DFT results

SnGe4Se2Te3 in Cm, neutral Te vacancy (site 1 of 3), 30-atom cell by r2SCAN => mean outward shift of the defect site's first shell of neighbours -0.295 Å, largest shift of a host atom 1.131 Å
rock-salt GaN in Fm-3m, neutral N interstitial, 32-atom cell by PBEsol+D3(BJ) (remark: doubtful: the moment doesn't fit the electron count, so bands are partly filled on this k-mesh) => net spin moment of the cell 0.564 μB, largest spin moment on one atom 0.058 μB
Al2AsIn2Sb3 in R3m, No. 160, cadmium at the indium position (site 1 of 2), 1 in every 8 substituted by vdW-DF-C09 => density of states within about 0.4 eV of the Fermi level 0.105 states/eV per atom
FeMnSSe(11-20) in R3m, No. 160, film thickness 5.2 Å by PBEsol => mean distance to the nearest neighbour 2.250 Å, distance between the film's outermost nuclei 3.523 Å, shortest distance between two atoms 2.094 Å
O3S2Sc4Se in C2, No. 5 by SevenNet-l3i5 (machine-learned potential) => volume 16.5 Å³ per atom
BiK2O6Sb in R3, No. 146 by PBE (remark: doubtful) => hole mass (harmonic mean over directions) 6.258 m_e
Ga4SeS3 in P3m1, neutral Ga interstitial, 32-atom cell, from the pure elements by PBE+D3(BJ) => formation energy 1.69 eV
Br3ClCs6O in R-3c, No. 167 by revPBE+D3(BJ) (remark: doubtful: it includes the strain energy of another functional's geometry) => energy of mixing from Cs6OCl4 and Cs6OBr4 in the R-3c structure -4.565 meV/atom
CdMg2O3(1 1 0) in I4/mmm, No. 139, film thickness 4.4 Å by PBE => theoretical band gap 1.42 eV
NbSTe3W, two-dimensional structure by PW91 (remark: doubtful) => density of states within about 0.4 eV of the Fermi level 0.544 states/eV per atom
magnesia(1 0 0) in P42/mnm, No. 136, film thickness 13.9 Å by HSE06@PBE => theoretical band gap 4.50 eV [measured: bulk MgO (rock-salt, Fm-3m): band gap 7.8 eV (approximate)]
O7SSi2Zr2 in Cm, No. 8 by PBE => hole mass (harmonic mean over directions) 1.669 m_e
dizirconium silicide(1 0 0) in I4/mcm, No. 140, film thickness 6.6 Å by LDA => density of states within about 0.2 eV of the Fermi level 0.896 states/eV per atom
YTh in P4/mmm by r2SCAN => bulk modulus 46 GPa
β-InSe in P63/mmc, sheet, 1 layer by HSE06@PBE => ionization potential 6.44 eV
ScAlN2 in P4/mmm by RPBE => theoretical band gap 0.72 eV